Calculated properties

Cs2NaFe3O6 [C2] | r²SCAN | mean atomic volume 16.8 Å³/atom
tetragonal C2Co2Sr [#139] | r²SCAN | net magnetic moment μ 0.00 μ_B/atom
monoclinic C4Mg3N8Tl2 [#12] | HSE | calculated direct gap Eg^dir 2.42 eV
cubic CaNPb3 [#221] | GGA-PBE | largest local moment 0.41 μB | saturation magnetisation μ_0M_s 0.04 T | absolute value of the spin polarization at EF 33 % | ferromagnetic stabilization energy relative to the lowest competing magnetic order 7 meV per magnetic atom
LiBePO4 [I-4] | DD-r²SCANH | energy by which the lowest direct gap exceeds the band gap with the DD-r2SCANH functional 0.50 eV
cubic Br6In2Zr [#225] | rev-vdW-DF2 | mean atomic volume 31.8 Å³/atom
orthorhombic BeClF [#33] | HSE | calculated band gap Eg 8.04 eV
L10 IrMn | r²SCAN | largest local moment 3.42 μB | saturation magnetisation μ_0M_s 0.00 T | absolute value of the spin polarization at EF 0.0 % | ferromagnetic stabilization energy relative to the lowest competing magnetic order -184.2 meV per magnetic atom
L10 AgAu | r²SCAN | calculated density 14.58 g/cm3 | decomposition energy (negative if stable) -19 meV atom⁻¹ | atomization energy per atom 3.22 eV per atom | density of states at the Fermi level 0.26 per eV per atom
trigonal Be2Sb2Sr [#164] | r²SCAN | calculated band gap Eg 0.55 eV
rhombohedral B6Co9LaMn3 [#160] | r²SCAN | mean atomic volume 10.3 Å³/atom
monoclinic magnesium ferrite (MgFe2O4) [#14] | r²SCAN+U | largest local moment 3.92 μB | saturation magnetisation μ_0M_s 0.00 T | ferromagnetic stabilization energy relative to the lowest competing magnetic order -108 meV per magnetic atom; vs observed: MgFe2O4 (spinel, Fd-3m): ordered moment = 2.48 μB (for Fe, Fe3+ on octahedral B site, 14 mol% Mg on A sites, neutron diffraction), saturation magnetisation = 0.14 T
tetragonal AlBCoO4 [#82] | r²SCAN+U | net magnetic moment μ 0.00 μ_B/atom
monoclinic europium(II) carbonate (EuCO3) [#11] | r²SCAN+rVV10 | calculated density 5.49 g/cm3 | decomposition energy (negative if stable) 19 meV atom⁻¹ | atomization energy per atom 6.15 eV per atom
tetragonal Ba2Ca2Fe4O9 [#123] | r²SCAN | calculated density 5.31 g/cm3 | decomposition energy (negative if stable) 42 meV atom⁻¹ | atomization energy per atom 5.39 eV per atom
WOBr3 [C2/m] | r²SCAN+U+rVV10 | formation enthalpy -1.02 eV per atom; vs observed: WOBr3 (phase not stated): formation enthalpy = -527 kJ/mol (single crystal)
rhombohedral CoCsFeO4 [#146] | r²SCAN+U | calculated density 3.75 g/cm3 | decomposition energy (negative if stable) 67 meV atom⁻¹
orthorhombic CoFO3Sr2 [#42] | r²SCAN+U+rVV10 | calculated density 5.31 g/cm3 | decomposition energy (negative if stable) 29 meV atom⁻¹
KZrTi2O6 [P21] | r²SCAN+U | calculated band gap Eg 1.08 eV
cubic CoH6K2Li [#225] | HSE | calculated direct gap Eg^dir 4.12 eV
orthorhombic sodium antimony disulfide (NaSbS2) [#62] | GGA-PBE | calculated density 3.36 g/cm3 | decomposition energy (negative if stable) 39 meV atom⁻¹ | atomization energy per atom 3.13 eV per atom; vs observed: NaSbS2 (β, NaCl type, high-temperature modification, Fm-3m): density = 3.54 g/cm³ (directly measured, not X-ray density)
rhombohedral Au4ClK5 [#166] | HSE | calculated direct gap Eg^dir 2.34 eV
CsNaS [P4/nmm] | HSE06 with spin-orbit coupling | HSE06 band-gap energy (SOC included) 3.43 eV | HSE06 spin splitting at the valence band maximum 0.000 meV | αR (VBM, HSE06) 0.00 eV Å | HSE06 spin splitting at the conduction band minimum 0.000 meV | CBM Rashba splitting coefficient calculated with HSE06 0.00 eV Å | ΔE_valley (VBM, HSE06) 0.000 meV
half-Heusler LiMgSb | rev-vdW-DF2 | formation enthalpy -0.60 eV per atom